DFT results

formula; symmetry; system; functional; remark; electron effective mass m* [m₀]
TaNbO5; Pmc2_1, #26; uniaxial [010] strain of +1.5%, laterally clamped; GGA-PBE; doubtful; 1.13
WMo3Te8; Imm2; -; rev-vdW-DF2; doubtful; 0.47
BaSrZr2O6; Amm2, #38; +3% (001) biaxial strain; GGA-PBE; -; 0.49
cubic rubidium zinc fluoride; -; +1% (111) biaxial strain; WC+SOC; -; 0.41